Calculated properties

[r2SCAN meta-GGA] CrCo4Ga3 [Pmmm] (remark: doubtful): ρ = 8.788 g/cm3, mean NN distance = 2.447 Å, lattice parameter a = 2.933 Å, length of lattice vector b = 4.003 Å, lattice constant c = 7.997 Å, average Cr-site bond length (8 nearest neighbors) = 2.495 Å
[r2SCAN+D3(BJ)] TiZr3S4Se4 [P3m1]: ρ = 4.551 g/cm3, mean NN distance = 2.588 Å, lattice parameter a = 3.579 Å, lattice constant c = 25.19 Å, average Zr-site bond length (6 nearest neighbors) = 2.631 Å
[r2SCAN meta-GGA] AgHgInTe3 [Cm]: ρ = 6.449 g/cm3, mean NN distance = 2.787 Å, lattice parameter a = 15.26 Å, length of lattice vector b = 4.604 Å, lattice constant c = 6.538 Å, conventional unit-cell parameter β = 115.4 °
[r2SCAN meta-GGA] BaPbTa2S6 [P4/mmm]: ρ = 6.600 g/cm3, mean NN distance = 2.612 Å, lattice parameter a = 4.843 Å, lattice constant c = 9.644 Å, average S-site bond length (2 nearest neighbors) = 2.418 Å
[r2SCAN meta-GGA] Co3Sn2 [P4/mmm]: ρ = 9.421 g/cm3, mean NN distance = 2.646 Å, lattice parameter a = 3.100 Å, lattice constant c = 15.19 Å, average Sn-site bond length (8 nearest neighbors) = 2.702 Å
[HSE06 hybrid DFT] CaMgO4 [R-3], P-1 configuration, 50% heteroatomic pairs: ρ = 3.143 g/cm3, mean NN distance = 1.710 Å, lattice parameter a = 7.230 Å, lattice constant c = 17.98 Å
[HSE06 hybrid DFT] AgBC4N4 [P-43m], -0.8% equibiaxial strain in (001): ρ = 1.917 g/cm3, mean NN distance = 1.306 Å, min. N–1NN distance = 1.151 Å, d_max from N to its first coordination shell = 1.151 Å, strain perpendicular to the (001) plane = 1.375 %; vs lab value: unstrained AgBC4N4 (cubic, P-43m): density = 1.964 g/cm³ (X-ray density)
[DFT (PBEsol)] MoSe2 [Pa-3]: ρ = 7.115 g/cm3, mean NN distance = 2.556 Å, lattice parameter a = 6.189 Å, average Mo-site bond length (6 nearest neighbors) = 2.556 Å; vs lab value: MoSe2 (hexagonal, P63/mmc): density = 6.9 g/cm³ (298 K)
[r2SCAN meta-GGA] HfMnRhFe [F-43m]: ρ = 10.98 g/cm3, mean NN distance = 2.681 Å, lattice parameter a = 6.191 Å, average Fe-site bond length (8 nearest neighbors) = 2.681 Å
[DFT (PBEsol)] Sc4AlSiNO8 [P21/c]: ρ = 3.665 g/cm3, mean NN distance = 1.850 Å, lattice parameter a = 7.062 Å, length of lattice vector b = 9.822 Å, lattice constant c = 10.40 Å, conventional unit-cell parameter β = 108.7 °
[rev-vdW-DF2] VTiNbS6 [Cm]: ρ = 3.860 g/cm3, mean NN distance = 2.410 Å, lattice parameter a = 17.01 Å, length of lattice vector b = 3.277 Å, lattice constant c = 6.225 Å, conventional unit-cell parameter β = 107.8 °
[r2SCAN+rVV10] Sn5S6 [R-3m]: ρ = 4.990 g/cm3, mean NN distance = 2.709 Å, lattice parameter a = 3.954 Å, lattice constant c = 57.94 Å, mean first-shell distance at the S site = 2.831 Å
[r2SCAN meta-GGA] ordered In0.6Ga0.4Sb [C2]: ρ = 5.579 g/cm3, mean NN distance = 2.714 Å, lattice parameter a = 14.24 Å, length of lattice vector b = 6.389 Å, lattice constant c = 10.07 Å, conventional unit-cell parameter β = 134.8 °
[r2SCAN meta-GGA] Pd3In [Pm-3m], +3.6% equibiaxial strain in (110): ρ = 10.79 g/cm3, mean NN distance = 2.743 Å, min. Pd–1NN distance = 2.743 Å, d_max from Pd to its first coordination shell = 2.934 Å, strain perpendicular to the (110) plane = -3.178 %
[r2SCAN meta-GGA] SrGeH6 [R-3m]: ρ = 3.353 g/cm3, mean NN distance = 1.779 Å, lattice parameter a = 6.719 Å, lattice constant c = 6.319 Å, mean first-shell distance at the H site = 1.671 Å
[r2SCAN meta-GGA] HfTa4MoSi4 [P4/m]: ρ = 11.74 g/cm3, mean NN distance = 2.536 Å, lattice parameter a = 6.705 Å, lattice constant c = 3.496 Å, average Ta-site bond length (6 nearest neighbors) = 2.644 Å
[DFT (PBEsol)] Ni2Fe2Co2Pd [Cm], R3m order with 0% unlike pairs: ρ = 9.442 g/cm3, mean NN distance = 2.464 Å
[r2SCAN meta-GGA] MgLa3S [Pmmm]: ρ = 4.727 g/cm3, mean NN distance = 3.001 Å, lattice parameter a = 3.974 Å, length of lattice vector b = 5.541 Å, lattice constant c = 7.547 Å, average S-site bond length (6 nearest neighbors) = 2.821 Å
[r2SCAN meta-GGA] Pd2Ge [P6_3/mmc]: ρ = 10.56 g/cm3, mean NN distance = 2.590 Å, lattice parameter a = 4.283 Å, average Ge-site bond length (11 nearest neighbors) = 2.741 Å; vs lab value: Pd2Ge (Fe2P type, P-62m): density = 10.69 g/cm³ (X-ray density)
[r2SCAN meta-GGA] CdLaPd2 [R-3m]: ρ = 8.704 g/cm3, mean NN distance = 2.826 Å, lattice parameter a = 4.660 Å, lattice constant c = 14.12 Å, average Cd-site bond length (6 nearest neighbors) = 2.768 Å
[DFT (PBEsol)] In3AlP4 [Cmmm]: ρ = 5.330 g/cm3, mean NN distance = 2.623 Å, lattice parameter a = 7.624 Å, length of lattice vector b = 10.71 Å, lattice constant c = 3.781 Å, average P-site bond length (6 nearest neighbors) = 2.684 Å
[r2SCAN+D3(BJ)] RuSe2 [P-3m1]: ρ = 7.444 g/cm3, mean NN distance = 2.478 Å, lattice parameter a = 3.551 Å, lattice constant c = 5.291 Å, shortest Ru nearest-neighbor distance = 2.478 Å; vs lab value: RuSe2 (pyrite, Pa-3): density = 8.25 g/cm³
[DFT (PBEsol)] FeCN2 [Cmcm]: ρ = 4.118 g/cm3, mean NN distance = 1.455 Å, lattice parameter a = 2.975 Å, length of lattice vector b = 5.445 Å, lattice constant c = 9.545 Å, average Fe-site bond length (6 nearest neighbors) = 2.107 Å
[DFT (PBEsol)] CuPt3Au3In3 [P3m1]: ρ = 14.22 g/cm3, mean NN distance = 2.671 Å, lattice parameter a = 4.416 Å, lattice constant c = 10.96 Å, average Pt-site bond length (11 nearest neighbors) = 2.825 Å
[DFT (PBEsol)] InBAl2N4 [P3m1]: ρ = 4.652 g/cm3, mean NN distance = 1.797 Å, lattice parameter a = 3.085 Å, lattice constant c = 10.20 Å, average B-site bond length (4 nearest neighbors) = 1.764 Å
[DFT (PBEsol)] CoSn4 [Ccce]: ρ = 8.201 g/cm3, mean NN distance = 2.654 Å, lattice parameter a = 6.182 Å, length of lattice vector b = 11.45 Å, lattice constant c = 6.110 Å, average Co-site bond length (8 nearest neighbors) = 2.662 Å
[DFT (PBEsol)] TaCo [Pm-3m], -1% equibiaxial strain in (001) (remark: not the ground state): ρ = 14.25 g/cm3, mean NN distance = 2.629 Å, min. Ta–1NN distance = 2.629 Å, d_max from Ta to its first coordination shell = 2.629 Å, strain perpendicular to the (001) plane = 1.762 %
[HSE06 hybrid DFT] MnS [P63mc] (remark: not the ground state): ρ = 3.144 g/cm3, mean NN distance = 2.461 Å, lattice parameter a = 4.043 Å, lattice constant c = 6.491 Å, average Mn-site bond length (4 nearest neighbors) = 2.462 Å; vs lab value: density = 3.28 g/cm³ (γ, X-ray density), a = 3.976, c = 6.432 Å (γ, zincite type)
[DFT (PBEsol)] PbGeAs2 [I-42d]: ρ = 7.050 g/cm3, mean NN distance = 2.572 Å, lattice parameter a = 7.049 Å, lattice constant c = 8.148 Å, average Pb-site bond length (4 nearest neighbors) = 2.992 Å
[r2SCAN meta-GGA] Sr3IrO6 [Fm-3m]: ρ = 5.997 g/cm3, mean NN distance = 2.176 Å, lattice parameter a = 8.483 Å, mean first-shell distance at the Sr site = 2.869 Å
[r2SCAN meta-GGA] Lu2AsO2 [I4/mmm]: ρ = 8.917 g/cm3, mean NN distance = 2.385 Å, lattice parameter a = 3.691 Å, lattice constant c = 12.49 Å, average As-site bond length (20 nearest neighbors) = 3.505 Å
[DFT (PBEsol)] Co2FeAl [Fm-3m], +1.6% equibiaxial strain in (110): ρ = 7.332 g/cm3, mean NN distance = 2.431 Å, min. Al–1NN distance = 2.435 Å, d_max from Al to its first coordination shell = 2.472 Å, strain perpendicular to the (110) plane = -0.987 %